one Mo atom on free-standing monolayer 1T-TiS2 with one S vacancy in the upper face, where it lands from below by r²SCAN+rVV10 (remark: the spin state depends on the k-mesh) => Hirshfeld moment of Mo 0.12 μB, net spin moment 1.18 μB
one Mo atom on free-standing single-layer 1H-MoS₂ with 2 S vacancies at nearest separation across the two faces, at +6% (tensile) biaxial strain, relaxed adsorption geometry by r²SCAN+rVV10 (remark: the spin state depends on the k-mesh) => Hirshfeld moment of Mo 0.50 μB, net spin moment 0 μB